r²SCAN gives the (100) surface of MgZnS2 (Pnma) (9.4 Å film) an ionisation energy of 5.9 eV.
LDA predicts that a free-standing 2D crystal of Y₂CBr₂ (R-3m) (3-layer slab) has an ionisation energy of 5.9 eV.
GGA-PBEsol predicts that a free-standing 2D crystal of ordered UO₂Br₀.₅Cl₀.₅ has an ionisation energy of 5.6 eV.
LDA predicts that the (100) surface of Ag3AsS4 (I-42m) (14.1 Å film) has an ionisation energy of 5.9 eV.
LDA predicts that ordered Cs₀.₅K₀.₅CdP (11-20) (P-3m1) (thickness t = 8.8 Å) has an ionisation energy of 3.6 eV.
HSE gives thortveitite-type cobalt(II) pyrophosphate (110) (thickness t = 15.0 Å) an ionisation energy of 7.7 eV.
TASK predicts that a sheet of ZrPt2Se5Te (Cm) (3 layers) (remark: doubtful) has an ionisation energy of 4.8 eV.
r²SCAN predicts that AuSr₂N (11-20) (R3m) (thickness t = 5.7 Å) has an ionisation energy of 2.6 eV.
HSE gives the (010) surface of CsSnF2Br (Cm) (10.7 Å film) an ionisation energy of 6.1 eV.
HSE gives ordered In₀.₆Ga₀.₄P₀.₂Sb₀.₈ (100) (Imm2) (thickness t = 8.8 Å) an ionisation energy of 4.9 eV.
r2SCAN+D3(BJ) gives CuCsF₃ (101) (P4/mbm) (thickness t = 6.7 Å) an ionisation energy of 6.0 eV.
r2SCAN+rVV10 gives ordered Rb₀.₅K₀.₅ZnP (11-20) (P-3m1) (thickness t = 6.1 Å) an ionisation energy of 4.0 eV.
MGGAC gives PdRa₂O₃ (001) (Immm) (thickness t = 13.5 Å) an ionisation energy of 2.3 eV.
LDA predicts that ordered Ga₀.₅Al₀.₅P (100) (C2/m) (thickness t = 19.3 Å) has an ionisation energy of 4.9 eV.
LDA gives Ga₃NP₂ (010) (Imm2) (thickness t = 16.4 Å) an ionisation energy of 5.3 eV.
SCAN gives PbHgO₃ (11-20) (R-3) (thickness t = 11.6 Å) an ionisation energy of 6.8 eV.